BaCO3 (R3m, No. 160), non-spin-polarized by r2SCAN meta-GGA -> computed least direct gap 5.37 eV
CaNbN2 (R-3m) by r²SCAN+rVV10 -> net moment 0.00 μB per atom